interstitial C near the interface of SiO2 on 4H-SiC(11-20), 0.9 Å into the amorphous SiO2 from interface 1, bonded to 1 C + 2 Si at charge +2, bonded to 1 C + 2 Si at charge -2 | DFT-HSE06 (remark: one site in one model; its depth differs with its charge) | M<sub>tot</sub> (spin) for charge state +2: 0.00 μ_B | length of the shortest bond formed by the C atom, with C, in the +2 charge state: 1.232 Å | net atomic charge on the C atom from IAO population analysis, charge state +2: -0.19 e
Cl on As's site in free-standing monolayer arsenene (buckled honeycomb) | DFT-HSE06 (remark: the same atoms are lower as another defect; such sites, shapes and spins missed their lab check) | net magnetic moment from spin at q = +1: 1 μ_B | Cl–As bond length to the nearest neighbor (q = +1): 2.22 Å | Bader charge of the Cl atom in charge state +1: -0.52 e | net magnetic moment from spin at q = 0: 0.0 μ_B | Cl–As bond length to the nearest neighbor (q = 0): 2.22 Å | Bader charge of the Cl atom in charge state 0: -0.52 e